First-principles data

With r2SCAN, we obtain for Nb3W4Mo (space group P4mm) a mean density of states in a window of roughly ±0.2 eV centred on EF of 0.528 states/eV per atom.

Calculations on the (11-20) surface of Ti2CoAl (space group R3m) (8.5 Å film) with LDA yield a mean density of states in a window of roughly ±0.2 eV centred on EF of 1.167 states/eV per atom, a spin polarization near the Fermi level of -0.03 % and a max. atomic spin moment ms of 0.076 μB.

With SOGGA, we obtain for the Au5Cu4Ge (101) surface (space group P4/mmm) (12.2 Å film) a mean density of states in a window of roughly ±0.2 eV centred on EF of 0.286 states/eV per atom.

Calculations on a thin film exposing the (001) face of Nb8Pd (about 14 Å thick ({110} on the underlying cubic axes)) with r2SCAN yield a mean density of states in a window of roughly ±0.2 eV centred on EF of 1.082 states/eV per atom.

With HSE06, we obtain for the (11-20) surface of Zr2GaN (space group R3m) (9.7 Å film) a mean density of states in a window of roughly ±0.2 eV centred on EF of 0.450 states/eV per atom.

Calculations on the (10-10) surface of YRh2Sn (space group P63/mmc) (11.5 Å film) with r2SCAN+D3(BJ) yield a mean density of states in a window of roughly ±0.2 eV centred on EF of 0.637 states/eV per atom.

Calculations on RhPt (space group P4/nmm) with LDA yield a mean density of states in a window of roughly ±0.2 eV centred on EF of 1.577 states/eV per atom and a ⟨vF⟩ of 3.535 10⁵ m/s.

With LDA, we obtain for TiMoC (space group R3m) a mean density of states in a window of roughly ±0.2 eV centred on EF of 0.769 states/eV per atom and a ⟨vF⟩ of 2.544 10⁵ m/s.

With r2SCAN, we obtain for Ta3Mo4Cr (space group P4/mmm) a mean density of states in a window of roughly ±0.2 eV centred on EF of 0.499 states/eV per atom.

Calculations on a thin film exposing the (10-11) face of Pd7Ag2 (about 11 Å thick ({311} on the underlying cubic axes), with Cd for the outermost Ag) with PBEsol yield a mean density of states in a window of roughly ±0.2 eV centred on EF of 1.355 states/eV per atom.

Calculations on the AgSn5 (010) surface (space group Cmmm) (7.3 Å film) with r2SCAN (remark: doubtful) yield a mean density of states in a window of roughly ±0.2 eV centred on EF of 0.610 states/eV per atom.

With r2SCAN+D3(BJ), we obtain for the (110) surface of Pd2ZnIn (space group Fm-3m) (8.9 Å film) a mean density of states in a window of roughly ±0.2 eV centred on EF of 0.401 states/eV per atom.

Calculations on the Sr2CuGa (11-20) surface (space group R3m) (4.3 Å film) with WC yield a mean density of states in a window of roughly ±0.2 eV centred on EF of 1.011 states/eV per atom.

Calculations on the (100) surface of BaIr2Sn2 (space group P4/nmm) (6.8 Å film) with PBEsol yield a mean density of states in a window of roughly ±0.2 eV centred on EF of 0.522 states/eV per atom.

Calculations on the La2FeCoCGe2 (010) surface (space group Cm) (4.0 Å film) with PBEsol yield a mean density of states in a window of roughly ±0.2 eV centred on EF of 0.818 states/eV per atom, a spin polarization near the Fermi level of 1.67 % and a max. atomic spin moment ms of 0.665 μB.

With vdW-DF, we obtain for the Mg2ScZn (110) surface (space group P4mm) (8.9 Å film) (remark: doubtful) a mean density of states in a window of roughly ±0.2 eV centred on EF of 0.821 states/eV per atom.

With TM, we obtain for a (100) film of RuCuAl4 (about 12 Å thick, with In for the outermost Al) (remark: doubtful) a mean density of states in a window of roughly ±0.2 eV centred on EF of 0.441 states/eV per atom.

Calculations on the (001) surface of PtAu8 (space group I4/mmm) (4.1 Å film) with EV93 yield a mean density of states in a window of roughly ±0.2 eV centred on EF of 0.323 states/eV per atom.

With PBEsol, we obtain for a thin film exposing the (100) face of VW (about 8 Å thick, with Ti for the outermost V) a mean density of states in a window of roughly ±0.2 eV centred on EF of 1.234 states/eV per atom.

With HSE06, we obtain for the BaCaPt (100) surface (space group P4/nmm) (7.1 Å film) a mean density of states in a window of roughly ±0.2 eV centred on EF of 0.219 states/eV per atom.

With r2SCAN, we obtain for the Ag8In2Sn (110) surface (space group C2/m) (8.1 Å film) a mean density of states in a window of roughly ±0.2 eV centred on EF of 0.317 states/eV per atom.

With PBEsol, we obtain for the LaSc2Al2 (100) surface (space group P4/mbm) (8.5 Å film) a mean density of states in a window of roughly ±0.2 eV centred on EF of 1.366 states/eV per atom.

Calculations on the TaMo2 (110) surface (space group P4/mmm) (9.0 Å film) with r2SCAN (remark: doubtful) yield a mean density of states in a window of roughly ±0.2 eV centred on EF of 0.700 states/eV per atom.

Calculations on a thin film exposing the (010) face of TiPt2 (about 8 Å thick) with WC yield a mean density of states in a window of roughly ±0.2 eV centred on EF of 1.096 states/eV per atom.